Calculated properties

Task: estimate the rev-vdW-DF2//r²SCAN+rVV10 result for the etch step *RuO3 + *F → RuO3F(g) (the Ru is an adatom, and takes F from the terrace) on Ru(0001) with a terrace F density of 1.0 per nm² (1.01 nm² cell) (remark: not checked against measurements; other bonds change too).
Answer: activation energy barrier 0.41 eV